Computed values

compound	case	theory	remark	stable charge across the gap of Si [e]
an O vacancy with added 2 F near the interface of SiO2 on Si(001) (model 2)	5.2 Å into the amorphous SiO2 from interface 1	DFT-HSE06	one site in one model; shallow levels aren't counted	0.00
V_Si near the interface of HfO2/SiO2 on Si(110)	0.8 Å into the Si from interface 1, the upper (110) face of Si against SiO2, at a site bonded to 1 O + 3 Si	DFT-r2SCAN	one site in one model; shallow levels aren't counted; includes a wider rearrangement of the stack	0.00
an O vacancy near the interface of ZrO2/SiO2 on Si(001)	4.7 Å into the amorphous ZrO2 from interface 3, the second interface of SiO2 with ZrO2, at a site bonded to 3 Zr	DFT-HSE06	one site in one model; shallow levels aren't counted; the defect moves or rebonds away from this site; a lower structure may be missing	2
Cu_i in the interfacial region of Si4O5N2 on Si(001)	0.0 Å into the Si from interface 2, bonded to 1 H + 1 N + 1 O + 2 Si at charge +1	HISS	one site in one model; shallow levels aren't counted	1
a Si dangling bond (backed by two Si and one O) with added OH near the interface of Al2O3 on Si(001)	0.6 Å into the Si from interface 1, the upper (001) face of Si against Al2O3	DFT-HSE06	one site in one model; shallow levels aren't counted; a lower structure may be missing	0.00